Simulation summary

[rev-vdW-DF2] clean monoclinic HfO₂(1̄11), ordered monolayer of the alcohol C8H18O (R-OH → RO* + H*, R = octyl, H* on a surface anion), Γ = 2.29 molecules nm⁻², 1/cell (remark: this kind of calculation missed its lab check; such changes were mostly too negative): work function change upon coating (vacuum level shift, no band bending) = -0.82 eV
[ωB97M-V//r²SCAN+rVV10] adsorption of OH on fluorinated anatase TiO₂(101) bearing 5.2 terminal and 5.2 bridging F per nm², intact molecule, surface coverage 0.86 nm^-2 (remark: not checked against measurements): adsorbate binding energy Eb (more negative = stronger binding) = -0.04 eV
[CCSD(T)//ωB97X-D3(BJ)] dissociative electron capture by gaseous ZnF₂ to give ZnF + F⁻ (remark: not checked against measurements): thermochemical onset at 0 K = 1.91 eV
[HSE06 on r²SCAN geometries] amorphous phase of In-Ga-Zn-O with 1:4:1 cation stoichiometry, O atom (neighbours Ga at 1.85 Å (which has 3 O), Ga at 1.85 Å (4 O), Ga at 1.92 Å (5 O); 2.95 Å from the defect) at an O vacancy (charge +1; the missing O was bonded to 1 In and 2 Ga; nearest metals Ga at 1.7 Å, Ga at 2.2 Å, In at 2.5 Å, Ga at 3.1 Å and Ga at 3.4 Å) (remark: a learned potential made the glass; this form is never the stable one in HSE06): s-channel spin population in the atom's projector augmented-wave sphere = 0.008 electrons, on-site p spin magnetisation within the PAW radius = 0.054 electrons
[rev-vdW-DF2//r²SCAN+rVV10] otherwise saturated H/Si(110) surface, reaction Si2H5* + H* → SiH2* + SiH4(g) (elimination from an adsorbed fragment; the group's SiH3 leaves with the other site's H, and its Si atom bonds to that site) at two bonded surface atoms (Si-Si2H5 and Si-H), 1.25 nm² surface cell (remark: not checked against measurements; a lower path may exist): Ea = 2.70 eV, transition-state energy relative to the adsorbed products = 1.25 eV
[LAK on r²SCAN geometries] amorphous InGaZnO₄ with a low mass density of 4.75 g cm⁻³, O atom (bonded to 2 In, 1 Ga and 1 Zn; 2.44 Å from the defect) at an O vacancy (charge 0; the missing O was bonded to 3 In; nearest metals In at 1.9 Å, In at 2.1 Å, In at 2.4 Å, Ga at 3.3 Å and Ga at 3.6 Å) (remark: such values missed their lab check; a learned potential made the glass): ¹⁷O QCC (C_Q) = 2.15 MHz
[transition-state theory on r²SCAN on r²SCAN+rVV10 geometries] BPSG dielectric containing three boron and two phosphorus atoms per 14 silicon atoms (represented by Si₂₈B₆P₄O₇₅), one NH3 molecule (remark: not checked against measurements; the glass is a bond-switching model; may hold only below about 10^-1 Pa; uncertain by an order of magnitude or more; a real film may be far more permeable; in some cells a lower path may be missing, or the barrier is only a lower bound for its path): lg P at 25 °C (permeability P in mol/(m·s·Pa), dilute permeant, median over 5 cells) = -27.2
[r²SCAN-D4//ωB97X-D3(BJ)] electron-induced dipolar dissociation of gaseous SnCl(NH₂) into SnCl⁺ and NH₂⁻ (remark: not checked against measurements): thermochemical onset at 0 K = 9.85 eV
[rev-vdW-DF2] B33 ZrAl: nearest-neighbour Al-Al distance = 2.646 Å, d_min(Al-Zr) = 2.883 Å, nearest-neighbour Zr-Zr distance = 3.347 Å
[r²SCAN+rVV10] free-standing ZrO₂ slab (parent phase: non-polar orthorhombic Pbcn, orientation: (101), cation layers: 7), indices defined for lattice constants 5.0, 5.6, 5.2 Å, nothing adsorbed (remark: not checked against measurements; the Pbcn crystal isn't quite a minimum): E_surf (mean of both faces) = 1.72 J/m², E − E(bulk monoclinic P21/c) = 763.2 meV per cation, absolute electrostatic potential energy difference between the vacuum regions on either side of the slab = 0.60 eV
[r²SCAN+rVV10] (3-aminopropyl)triethoxysilane adsorbed on TiN(111), with a full layer of NH in the places of the next N, intact molecule, surface coverage 0.68 nm^-2 (remark: an idealized termination): N-H(surf)···O hydrogen bond length (shortest, H···O) = 2.17 Å, largest change in Si-O bond length on adsorption = 0.012 Å
[r²SCAN + T-matrix and Boltzmann transport] wurtzite BeO, substitutional zinc impurity at the beryllium site (Zn_Be), uncharged defects at 1E20/cm3, mean over crystal directions (remark: this method missed its lab check): lattice thermal conductivity at room temperature with defect scattering from the mass difference only = 192 W/(m·K), lattice thermal conductivity κL at room temperature including only the force-constant perturbation of the defect = 228 W/(m·K)
[r²SCAN with semicore states] amorphous In-Ga-Zn oxide (In:Ga:Zn = 10:1:1), O atom (bonded to 3 In and 1 Ga at 1.85 to 2.42 Å), defect-free, quenched sample 4 (remark: such values missed their lab check; a learned potential made the glass): ¹⁷O QCC (C_Q) = -2.36 MHz
[transition-state theory on r²SCAN+rVV10 (no better than guessing on published processes)] bare W(110) versus amorphous TiO2 with 4.1 OH per nm², initial uptake of tetrakis(dimethylamido)hafnium after the inhibitor acetic acid (100 Pa; a layer with a one-molecule gap in each cell wherever it stays), precursor at 10 Pa (remark: this method missed its lab check on sticking probabilities; first steps on ideal surfaces, not a film's selectivity; one patch of a glass that a learned potential made; this approach missed its lab check on selectivity; uptake on TiO2 may be too high; uptake on W(110) is rough): decadic logarithm of the uptake rate ratio r(W(110))/r(TiO₂) at 150 °C = -29.3, decadic logarithm of the uptake rate ratio r(W(110))/r(TiO₂) at 250 °C = -25.7, decadic logarithm of the uptake rate ratio r(W(110))/r(TiO₂) at 350 °C = -22.6
[LDA] In-doped wurtzite AlN with In on 33.3% of cation sites, (0001) thin film under -1% biaxial strain, one quasirandom Al₃₂In₁₆N₄₈ supercell (remark: the same calculation in r2SCAN+rVV10 missed its lab check): kt2 (electromechanical coupling) = 4.1 %
[ωB97M-V//ωB97X-D3(BJ)] gaseous MgCl(NCO), name: chloro(isocyanato)magnesium (remark: not checked against measurements): vertical ionisation energy (VIE) = 10.81 eV, adiabatic ionization energy = 10.53 eV, E(neutral) − E(anion) with both at the neutral equilibrium geometry = 0.42 eV, EA_adiab = 1.04 eV, negative-ion vertical detachment energy = 1.83 eV
[detailed balance with unit sticking on rev-vdW-DF2] C₂H₄/CoAl(110) with mixed Al/Co termination (remark: this method missed its lab check on binding energies): log10 of the thermal desorption rate constant k_des in s⁻¹ at 200 °C = 2.4, log10 of the thermal desorption rate constant k_des in s⁻¹ at 300 °C = 5.0, log10 of the thermal desorption rate constant k_des in s⁻¹ at 400 °C = 6.7
[ωB97M-V/SMD//B3LYP-D4] the aqueous oxidation of the Ge-Ge bond of Ge(GeH3)2(OH)-GeH3 (a cluster model of germanium) by peracetic acid, 3 further explicit waters, etchant at 1 mol/L, one-step oxidation (remark: this method missed its lab check; B3LYP-D4 and ωB97M-V disagree, so the saddle may be misplaced; probably too high, as this functional overestimates saddles with a long O-O bond; ωB97M-V's barriers for Ge and SiGe are far above those from measured etch rates): gas-phase electronic energy component of the Gibbs free energy of activation at 25 °C = 62.6 kJ/mol, continuum solvation correction ΔΔG_solv to the free-energy barrier at 25 °C = 11.2 kJ/mol, ΔZPE‡ at 25 °C = 1.8 kJ/mol, ΔH_therm contribution to ΔG‡(25 °C) = 0.8 kJ/mol, entropic barrier −TΔS‡ at 25 °C = 55.7 kJ/mol
[RPBE//r²SCAN+rVV10] bare Cu(110) surface, reaction aniline → C6H6N* + H* (by C-H scission), 1.08 nm² surface unit cell (remark: not checked against measurements): E(adsorbed products) − E(separated reactants) = 0.89 eV
[binary-encounter-Bethe (BEB) theory on Hartree-Fock orbitals with an ωB97M-V threshold] gaseous Fe(C6H6), name: (benzene)iron (remark: not checked against measurements; Hartree-Fock's electronic state may differ from DFT's; spin-contaminated): electron-impact total ionization cross section (TICS) at 8 eV = 0.712 Å², electron-impact total ionization cross section (TICS) at 10 eV = 1.66 Å², electron-impact total ionization cross section (TICS) at 12 eV = 2.59 Å², electron-impact total ionization cross section (TICS) at 15 eV = 4.32 Å², electron-impact total ionization cross section (TICS) at 20 eV = 7.55 Å², electron-impact total ionization cross section (TICS) at 30 eV = 12.3 Å²
[HSE06] As_In in free-standing monolayer InSe (remark: such sites, shapes and spins missed their lab check): net spin magnetic moment (q = -2) = 0.0 μ_B, nearest-neighbour As–Se distance in charge state -2 = 2.43 Å, Bader charge of the As atom in charge state -2 = -0.27 e
[rev-vdW-DF2] N2H4* → 2 NH2* on O-precovered Mo(110) (10.7 O/nm²), simulation cell of 1.12 nm² in the surface plane (remark: not checked against measurements; the layer has a lower arrangement that the search missed): reaction energy with each species adsorbed separately = -2.33 eV
[r²SCAN+rVV10] SiO₂(101) (α-cristobalite, single SiOH: 4.9 nm⁻²), C atom (in C6H16NSi; bonded to 3 H and Si; one of 2 alike) of the adsorbed product of the step O-H* + SiMe3(NEt2) → O-SiMe2(NEt2)* + CH4, coverage 0.61 × 10¹⁴ cm⁻² (remark: the product may have lower forms): C-H bond distance = 1.09 Å, C-Si bond distance = 1.86 Å, height along the surface normal, measured from the adsorbate-free slab's topmost heavy atom = 2.7 Å
[PBE0-D3(BJ)//ωB97X-D3(BJ)] gaseous MoO(Me-amd), name: (N,N'-dimethylacetamidinato)oxomolybdenum (remark: the doublet is spin-contaminated, so the true gap may differ much): E_elec(S = 1/2) − E_elec(S = 3/2) = 0.46 eV